Simulation summary

Formula  Symmetry  System  Method  Result
Al₂AsSb  No. 115  under biaxial strain of +2.4% in the (001) plane, other dimensions fixed  r2SCANh  theoretical minimum direct band gap 1.472 eV; strain energy E_s 12.99 meV/atom; mean biaxial stress (tension positive) 3.273 GPa
MgTiIrTl  No. 216  -  r2SCAN  V/N 17 Å3/atom